Simulation summary

NiGe2 (Pnnm) | HSE06 | DOS near EF (about ±0.2 eV) 0.258 states/eV per atom
orthorhombic RuCoAl (Cmcm) | r2SCAN+rVV10 | DOS near EF (about ±0.2 eV) 0.626 states/eV per atom | spin polarization around the Fermi energy -43.21 % | largest atomic spin magnetic moment 2.093 Bohr magnetons
α-VIr (Cmmm) | LDA | DOS near EF (about ±0.2 eV) 0.675 states/eV per atom | mean carrier speed at the Fermi energy 2.843 10⁵ m/s
cubic NiCu4Sn (F-43m), fixed AuCu4Sn cell | LDA | DOS near EF (about ±0.2 eV) 0.597 states/eV per atom
cubic FeSi (Pm-3m), +3% biaxial strain parallel to (001) | r2SCAN | DOS near EF (about ±0.2 eV) 0.305 states/eV per atom | E(ε) − E(0) 30.70 meV per atom | mean in-plane stress σ∥ (positive = tensile) 15.36 GPa
hcp Ag (P63/mmc), -2% biaxial strain in the (11-20) plane | HSE06 | DOS near EF (about ±0.2 eV) 0.238 states/eV per atom | mean carrier speed at the Fermi energy 14.82 10⁵ m/s | E(ε) − E(0) 5.150 meV per atom | mean in-plane stress σ∥ (positive = tensile) -2.723 GPa
Ti4AlSnC2 (P-6m2) | LDA | DOS near EF (about ±0.2 eV) 0.347 states/eV per atom
rhombohedral ZrPdSi2 (R-3m) | MS2 | DOS near EF (about ±0.2 eV) 0.256 states/eV per atom | mean carrier speed at the Fermi energy 5.325 10⁵ m/s
trigonal NbWSSe3 (P3m1), external pressure of 8 GPa | HISS | DOS near EF (about ±0.2 eV) 0.340 states/eV per atom
Pd3In2 (I4/mmm), on the lattice of Pd3Al2 | HSE06 | DOS near EF (about ±0.2 eV) 0.247 states/eV per atom
trigonal ZrTi5O3 (P31m) | LDA | DOS near EF (about ±0.2 eV) 0.372 states/eV per atom
hexagonal CoNiP (P-62m) | HSE06 (remark: doubtful: the k-mesh, or the interpolation on it, may be too coarse) | DOS near EF (about ±0.2 eV) 0.258 states/eV per atom